Calculated properties

- tetragonal antiperovskite Li2HOCl, 2D sheet, number of layers: 5: rVV10 (remark: doubtful) vacuum work function 8.55 eV